Simulation summary

DFT-PBEsol run on orthorhombic BaYAgSSe₂ (Cmcm) finished: static permittivity = 16.3
DFT-r2SCAN run on tetragonal Au₃Cu (I4/mmm), (100) biaxial strain, ε = +2.4% finished: lowest optical phonon at the zone centre (negative if imaginary) = 69.32 cm⁻¹
optB88-vdW run on orthorhombic InGa₂Zn (Pmmm) finished: calculated band gap = 0.00 eV
DFT-r2SCAN run on Sn2SiGe2 (Cm) finished: bulk modulus = 59 GPa
DFT-PBEsol run on cubic ordered Ta₀.₅Nb₀.₅Co₃ (Fm3̄m) finished: density of states within about 0.2 eV of the Fermi level = 0.979 states/eV per atom, shear modulus (Hill average) = 151.3 GPa, Young's modulus (Hill average) = 382.1 GPa, elastic constant C11 = 414.9 GPa, elastic constant C12 = 194.8 GPa, elastic constant C44 = 187.3 GPa
GAM run on tetragonal Rb₂SnCl₄Br₂ (I4/mmm) finished: volume = 32.5 Å³ per atom
DFT-r2SCAN run on trigonal Y₂O₂S finished: energy of formation = -3.57 eV per atom
RS-DDH run on rhombohedral Pb₂MgN₆C₆O₆ (R3̄) finished: calculated smallest direct gap = 5.779 eV